Calculated properties

With hybrid DFT (HSE06), we obtain for Y on Hf's site in monoclinic HfO2 in P21/c (net spin 1 μB at charge 0 and 0 μB at charge -1) (remark: the same atoms are lower as another defect; such energies were too low in their lab check) a vertical transition energy for radiative electron capture, initial charge state 0 of 3.96 eV.